Within HSE06, InGa3O6 (P-1) is found to have a static permittivity of 10.5.
Sc6WO12 (R-3) was studied in HSE06, where its static permittivity equals 30.0.
Bi4Ta2O11 (P-1) was studied in r2SCAN, where its static permittivity equals 66.7.
Within r2SCAN+U, with HSE06's ε∞, MgMnO3 ilmenite is found to have a static permittivity of 11.9.
Within r2SCAN0, orthorhombic CaZrO3 (Pnma) is found to have a static permittivity of 32.7. Experimentally, it has a static permittivity of 28 (perovskite, ceramic, approximate).
Zr3TiO8 (I-42m) was studied in HSE06, where its static permittivity equals 37.0.
Within r2SCAN+D4, monoclinic B15SbSe16 (Cm) is found to have a static permittivity of 8.8.
triclinic ordered Ba0.5Ca0.5O2 (P-1) was studied in r2SCAN, where its static permittivity equals 13.7.
Within HSE06, trigonal calcium niobium gallium silicate (P321) is found to have a static permittivity of 26.6. In experiments on it, the static permittivity is 17.5 (langasite type, single crystal, along a, 298 K).
monoclinic Fe4La3O12Sm (Pm) was studied in r2SCAN+U, with HSE06's ε∞, where its static permittivity equals 29.4.
tetragonal Cs3H7Sr2 (I4/mmm) was studied in r2SCAN, where its static permittivity equals 10.8.
BaNd2NiO5 (Immm) was studied in r2SCAN, with HSE06's ε∞, where its static permittivity equals 35.1.
Within HSE06, monoclinic Ag2Nb4O11 (Cc) is found to have a static permittivity of 135.7.
AgBiW2O8 (C2/m) was studied in HSE06, where its static permittivity equals 30.0.
Within HSE06, tetragonal ordered HfGe0.5Si0.5O4 (I-4) is found to have a static permittivity of 14.7.
BaNb2O6 (C2221) was studied in HSE06, where its static permittivity equals 48.5. As measured, BaNb2O6 (hexagonal) has a static permittivity of 42 (ceramic, microwave frequency).